Bi2Ca3HNa (Immm) by DFT-PBEsol -> me* 0.54 m₀
Hf2Ta4C5 (C2/m), B substituting for C (next to 6 Hf), 1 in 15 by DFT-HSE06 -> density of electronic states g(E) within roughly 0.4 eV on either side of the Fermi level 0.246 states/eV per atom